First-principles data

Crystal & Space group & Functional & Result \\
\hline
KCu₄AsS₄ & P2₁, No. 4 & r2SCAN & shear modulus μ 20.8 GPa; Young modulus 54.4 GPa; Poisson ratio 0.31; ρ 4.26 g cm⁻³; K 45.5 GPa; AU 0.35 \\
CaBi₂O₆ & P4₂/mnm, No. 136 & HSE06 & theoretical smallest direct gap 0.94 eV; theoretical band-gap energy (incl. SOC) 0.99 eV; theoretical minimum direct band gap with spin-orbit coupling 0.99 eV \\
BaSnOTe & Pnma, No. 62 & r2SCAN+rVV10 & average volume per atom 27.9 Å3/atom \\
SnBSe₃ & P1, No. 1 & r2SCAN+rVV10 & formation energy per atom -0.24 eV atom⁻¹ \\
K₂CuHgF₆ & I4/m, No. 87 & r2SCAN & formation energy per atom -2.27 eV atom⁻¹ \\
Y₅Ir₂Pb & I4/mcm, No. 140 & r2SCAN & K 63.5 GPa \\
Fe₅CoRh₂ & I4/mmm, No. 139 & r2SCAN & Fe 3d partial density of states at the Fermi level per eV per Fe atom 0.18; Co 3d partial density of states at the Fermi level per eV per Co atom 0.070; Rh 4d partial density of states at the Fermi level per eV per Rh atom 0.11 \\
CoGaF₅ & C2/c, No. 15 & r2SCAN+U & me* 4.90 m0 \\
Y₄MgAl₂ & R3̄m, No. 166 & r2SCAN & formation energy per atom -0.24 eV atom⁻¹ \\
Sr3LaRhO6 & R-3c & r2SCAN & electronic band gap at the r2SCAN level without SOC 2.30 eV \\
C8H12N2S4 & P21/c & r2SCAN+rVV10 & NN C–H separation 1.09 Å; NN C–N separation 1.27 Å; NN C–S separation 1.75 Å \\
KY(SeO₃)₂ & Pnma, No. 62 & r2SCAN & theoretical smallest direct gap 4.75 eV \\